First-principles data

At the HLE17 level, Mn at the Cr position (next to 3 Al and 9 Cr) in Cr-Al compound Cr<sub>5</sub>Al<sub>8</sub> [R3m, rhombohedral] (substitution level 1/10) (remark: doubtful) shows a density of states within about 0.4 eV of the Fermi level of 0.539 states/eV per atom, a spin polarisation near the Fermi level of -7.58 %, a net spin moment of the cell of 24.93 μB and a largest spin moment on one atom of 3.283 μB.
At the TM level, Sn at the Ga position (site 2 of 2) in Mg-Sc-Ir-Ga compound MgScIr<sub>4</sub>Ga<sub>2</sub> [P4/mmm, tetragonal] (25% Sn-doped) shows a density of states within about 0.4 eV of the Fermi level of 0.161 states/eV per atom.
According to DFT-r2SCAN, a neutral native Se interstitial in Sc<sub>2</sub>TeSe [R-3m, rhombohedral] (28-atom supercell) has a density of states within about 0.4 eV of the Fermi level of 0.551 states/eV per atom.
According to DFT-PBEsol, the Sr-Mg-Ir compound SrMg<sub>8</sub>Ir<sub>4</sub> [I4/mmm, tetragonal] has a density of states within about 0.4 eV of the Fermi level of 0.696 states/eV per atom.
At the r²SCAN+SOC level, the Sc-W-Ru compound Sc<sub>4</sub>WRu<sub>5</sub> [P4/mmm, tetragonal] shows a density of states within about 0.4 eV of the Fermi level of 0.596 states/eV per atom.
At the DFT-r2SCAN level, a neutral Si vacancy (8-fold site) in SrRh4Si3 [P4/mmm] (32-atom cell) shows a density of states within about 0.4 eV of the Fermi level of 0.393 states/eV per atom.
According to DFT-HSE06, vanadium molybdenum nitride (V<sub>3</sub>Mo<sub>5</sub>N<sub>8</sub>) [P2/m, monoclinic] has a density of states within about 0.4 eV of the Fermi level of 0.296 states/eV per atom.
According to DFT-HSE06, the Sr-Ca-Pd-In compound Sr<sub>2</sub>CaPd<sub>4</sub>In<sub>3</sub> [C222, orthorhombic] has a density of states within about 0.4 eV of the Fermi level of 0.446 states/eV per atom.
At the DFT-r2SCAN level, a neutral Fe-on-Mn antisite defect in Mn-Fe-Pt-Ni compound MnFe<sub>2</sub>PtNi<sub>2</sub> [P4mm, tetragonal] (54-atom supercell) (remark: not the ground state) shows a density of states within about 0.4 eV of the Fermi level of 0.694 states/eV per atom, a spin polarisation near the Fermi level of -57.64 %, a net spin moment of the cell of 107.1 μB and a largest spin moment on one atom of 3.887 μB.
At the vdW-DF-cx level, the Y-Al compound YAl [Pm-3m, cubic] shows a density of states within about 0.4 eV of the Fermi level of 0.429 states/eV per atom.
At the DFT-PBEsol level, the Mg-Ta-Ru compound MgTaRu<sub>2</sub> [Fm-3m, cubic] shows a density of states within about 0.4 eV of the Fermi level of 0.725 states/eV per atom.
According to DFT-r2SCAN, Hf substituting for Ti in TiV3 [Fm-3m] (1 in 8) has a density of states within about 0.4 eV of the Fermi level of 1.700 states/eV per atom.